Crystal  Symmetry  Functional  Volume [Å³ per atom]
CaNi2Se4  Fd-3m  MACE-MPA-0 (machine-learned potential)  22.6
CHfSiW  R3m, No. 160  DFT-PBEsol  14.0